r²SCAN on HSE06 geometries predicts that the F-N pair ($\mathrm{F_{O}}$–$\mathrm{N_{O}}$) in baddeleyite (ZrO$_{2}$) (charge -1, spin 1/2, on the O site with 4 Zr at a mean 2.21 Å and the O site with 3 Zr at a mean 2.09 Å, about C1 symmetry, nucleus: Zr with 7 O at 2.06 to 2.30 Å, 5.7 Å from the atom with the most spin) (remark: hardly checked against measurements for such a metal; the orbital term is left out, and may be large; the isotropic part lacks core polarization; in a test radical the isotropic part was over 25% off the all-electron value) has an axial hyperfine parameter b of ⁹¹Zr (defined by A∥ = a + 2b) of 0.55 MHz.
DFT-HSE06 gives the H-H pair ($\mathrm{H_{i}}$–$\mathrm{H_{i}}$) in zircon (ZrSiO$_{4}$) (charge -1, spin 1/2, about C1 symmetry, nucleus: Zr with 8 O at 2.19 to 2.33 Å and 1 H at 2.31 Å, with the most spin) (remark: hardly checked against measurements for such a metal; this charge is never the stable one; the orbital term is left out, and may be large; the isotropic part lacks core polarization) an axial hyperfine parameter b of ⁹¹Zr (defined by A∥ = a + 2b) of 22.2 MHz.
r²SCAN on HSE06 geometries predicts that the Ga-H pair ($\mathrm{Ga_{Hf}}$–$\mathrm{H_{i}}$) in ordered Hf$_{0.5}$Zr$_{0.5}$O$_{2}$ (space group Pc, monoclinic) (polar orthorhombic phase, Hf and Zr in alternate (001) planes, charge +1, spin 1/2, about C1 symmetry, nucleus: Zr with 7 O at 2.04 to 2.28 Å, 2.14 Å from the atom with the most spin) (remark: a lower, rearranged state exists; the isotropic part lacks core polarization; in a test radical the isotropic part was over 25% off the all-electron value) has an axial hyperfine parameter b of ⁹¹Zr (defined by A∥ = a + 2b) of -0.36 MHz.
PBEsol on HSE06 geometries predicts that the Ga-Zr pair ($\mathrm{Ga_{Al}}$–$\mathrm{Zr_{Al}}$) in corundum (Al$_{2}$O$_{3}$) (charge 0, spin 1/2, about C1 symmetry, nucleus: Zr with 6 O at 2.00 to 2.19 Å, part of the defect and with the most spin) (remark: hardly checked against measurements for such a metal; this charge is never the stable one; the orbital term is left out, and may be large; the isotropic part lacks core polarization) has an axial hyperfine parameter b of ⁹¹Zr (defined by A∥ = a + 2b) of 27.7 MHz.